Computed values

Compound & Case & Theory & Remark & Surface energy σ (mean of both faces, relative to the crystal and free H2O at 0 K) [J m-2] & Total-energy change on adsorption per H2O added to the pristine slab (negative if stabilizing) [eV] \\
\hline
freestanding HfO2 membrane with (010) faces and 6 cation layers, derived from the centrosymmetric Pbcn polymorph & H2O adsorbed on both surfaces at 2 per 25 Å² each, indexed to lattice parameters 4.9, 5.7 and 5.2 Å & r2SCAN+rVV10 & this method missed its lab check; it may have no barrier to the lower form; only metastable & -0.1 & -1.465 \\